Calculated properties

compound & case & theory & ΔE_sub [eV] \\
\hline
ilmenite-type SnCaO3 & Na substituting for Ca (NaCa), 1 out of 8 & MACE-MPA-0 (machine-learned potential) & 3.5 \\